Calculated properties

| formula | space group | theory | volume [Å³ per atom] |
|---|---|---|---|
| AlW2Si3 | P4mm | SCAN | 13.7 |